Simulation summary

RbAgHfS₃ [P2₁/m, monoclinic] by r2SCAN => density of states effective mass for electrons 1.4 m₀, conduction-band effective DOS at 300 K 4.4e+19 cm^-3, CB1–CB2 separation 0.27 eV, hole mass 1.1 m₀, density of states effective mass of holes 2.1 m₀, valence band effective density of states Nv at 300 K 7.7e+19 cm^-3
SrSi₇P₁₀ [P1, triclinic] by r2SCAN => band gap pressure coefficient -56.3 meV/GPa, calculated hydrostatic deformation potential of the gap (dE_g/dlnV) 3.27 eV, calculated direct band gap deformation potential ∂Eg,dir/∂ln V 3.49 eV, incompressibility K 58.1 GPa
Y₈Ge₃Te₄Se [R3̄m, rhombohedral] by r2SCAN+rVV10 => CIELAB lightness 65, CIE a* 2, yellowness (b*) 3, C* value in CIELAB color space 3
BaPtBi [P6̄m2, hexagonal] by r2SCAN+rVV10 => bulk elastic modulus 57 GPa
Ra₂MgUO₆ [Fm3̄m, cubic] by r2SCAN => distance between the nearest uranium and oxygen atoms 2.09 Å, distance between the nearest magnesium and oxygen atoms 2.16 Å, distance between the nearest radium and oxygen atoms 3.01 Å
Ba₃LaInS₆ [R3̄c, rhombohedral] by HSE06 => calculated minimum vertical gap between the valence and conduction bands 3.39 eV, calculated energy gap including spin-orbit interaction 3.33 eV
HgAlF₅ [Immm, orthorhombic] by r2SCAN shifted to the HSE06 gap => refractive index n along [100] at λ = 589 nm 1.51, index of refraction along b at a wavelength of 589 nm 1.49, refractive index at 589 nm for light polarized along c 1.51
Li3Fe2(PO4)3 [R-3] by r2SCAN+U => net magnetization 0.0 μB/atom
Mg3MnNi8 [R3m] by r2SCAN => Vzz(Mn) -0.26 ×10²¹ V/m², EFG asymmetry parameter η at the Mn site 0.00, Mn quadrupolar coupling constant CQ (absolute value) 2.06 MHz, highest ν_NQR(Mn) 0.619 MHz
Li₂PdSe₂ [Cmc2₁, orthorhombic] by r2SCAN => me* 0.45 m₀
LaZr₂ [Cmcm, orthorhombic] by r2SCAN => second-order elastic constant C44 26.7 GPa, second-order elastic constant C55 23.5 GPa, second-order elastic constant C66 10.0 GPa
Ca₂MgN₂ [P2₁/c, monoclinic] by r2SCAN => mean Bader charge on calcium atoms 1.38 e, mean Bader charge on magnesium atoms 1.64 e, mean Bader charge on nitrogen atoms -2.20 e
Ti₆O [P3̄1m, trigonal] by r2SCAN => CIELAB lightness 80, CIE a* -1, yellowness (b*) 1, C* value in CIELAB color space 1
AgWO4 [P2/c] by r2SCAN (remark: elastically unstable) => ρ 7.82 g/cm³
CaLa₅Se₆ [C2/m, monoclinic] by r2SCAN+rVV10 => second-order elastic constant C44 59.1 GPa, second-order elastic constant C55 59.3 GPa, second-order elastic constant C66 39.6 GPa, second-order elastic constant C15 -28.0 GPa, second-order elastic constant C25 28.0 GPa, second-order elastic constant C35 -0.3 GPa
CuCr₅S₈ [F4̄3m, cubic] by r2SCAN => unscreened Drude ħω_p 1.25 eV, energy of the lowest-lying plasmon 21.74 eV, solar absorptance of an opaque sample 69 %, visible light transmission (VLT) through a 10 nm film 48 %, absorptive part ε2 of the interband dielectric function averaged from 800 to 2500 nm 6.7
BaRhBiAs [P4/nmm, tetragonal] by r2SCAN+rVV10 => CIELAB lightness 73, CIE a* 8, yellowness (b*) 8, C* value in CIELAB color space 11
YGa3 [R-3m] by r2SCAN => NN Ga–Ga separation 2.61 Å, distance between the nearest yttrium and gallium atoms 2.98 Å
Co4NiPt [Pmmm] by r2SCAN => enthalpy of formation 0.0 eV atom⁻¹
SrRh6Sn3Sb [P-6m2] by r2SCAN => number of 4d electrons per rhodium atom in filled states 8.5, centroid of the occupied Rh 4d PDOS (EF = 0) -2.26 eV, number of 5s electrons per tin atom in filled states 1.4, centroid of the occupied Sn 5s PDOS (EF = 0) -7.89 eV, number of 5p electrons per tin atom in filled states 2.7, centroid of the occupied Sn 5p PDOS (EF = 0) -3.33 eV
Ni₂CuAgN [P4/mmm, tetragonal] by r2SCAN => maximum ρλ over the transport axes 29.6 ×10⁻¹⁶ Ω m², charge-current spin polarization Pj -8 %
Ba2Sr [P-3m1] by r2SCAN (remark: metallic, and in good metals electrons carry most of the heat) => ratio of bulk to shear moduli (K/G) 1.45, longitudinal sound velocity 2.36 km s⁻¹, speed of sound (transverse waves) 1.41 km s⁻¹, average speed of sound 1.56 km s⁻¹, Debye temperature TD 117 K, κL,min 0.18 W m⁻¹ K⁻¹
Ca₂LaAgTe₄ [P2/m, monoclinic] by r2SCAN+rVV10 => effective mass of electrons in the [101] direction 0.30 m₀, b-axis electron effective mass 0.31 m₀, effective mass of electrons in the [101̄] direction 7.5 m₀
Mg₂Au₈Zn [Immm, orthorhombic] by r2SCAN => Zn quadrupolar coupling constant CQ (absolute value) 15.7 MHz, highest ν_NQR(Zn) 4.70 MHz
Pr₆Ti₂O₆S₇ [P2₁/m, monoclinic] by r2SCAN => mean Bader charge on praseodymium atoms 2.08 e, mean Bader charge on titanium atoms 2.16 e, mean Bader charge on oxygen atoms -1.30 e, mean Bader charge on sulfur atoms -1.28 e
Sr₂RhInN [P4/mmm, tetragonal] by r2SCAN => plasma energy ħω_p 4.90 eV, root-mean-square Fermi velocity 5.61 ×10⁵ m/s, ρλ 12.4 ×10⁻¹⁶ Ω m², smallest intraband plasma frequency 4.34 eV, ωp,max 5.87 eV, ρλ product along the best axis 8.63 ×10⁻¹⁶ Ω m²
Hf5In3P [P63/mcm] by r2SCAN => mean Bader atomic volume of hafnium 16.9 Å³, mean Bader atomic volume of indium 27.1 Å³, mean Bader atomic volume of phosphorus 20.2 Å³
LiCdPaS₄ [Imma, orthorhombic] by r2SCAN => centroid of the occupied S 3p PDOS (E_VBM = 0) -1.86 eV
BiO(NO₃) (bismuthyl nitrate) [Pcca, orthorhombic] by r2SCAN+rVV10 => density of states effective mass of holes 9.5 m₀, valence band effective density of states Nv at 300 K 7.3e+20 cm^-3, energy offset between the first and second valence bands 0.00 eV
C₂H₈Li₂N₈O₈ [C2/c, monoclinic] by r2SCAN+rVV10 => second-order elastic constant C46 -5.3 GPa
La₄N₂BrCl [P6̄m2, hexagonal] by r2SCAN => imaginary part of the interband dielectric function at 3 eV 1.7, imaginary part of the interband dielectric function at 5 eV 5.8
LiAsTe₂ [Cc, monoclinic] by r2SCAN+rVV10 => number of 4s electrons per arsenic atom in filled states 1.8, centroid of the occupied As 4s PDOS (E_VBM = 0) -10.88 eV, number of 4p electrons per arsenic atom in filled states 3.1, centroid of the occupied As 4p PDOS (E_VBM = 0) -3.75 eV, number of 5s electrons per tellurium atom in filled states 1.8, centroid of the occupied Te 5s PDOS (E_VBM = 0) -10.63 eV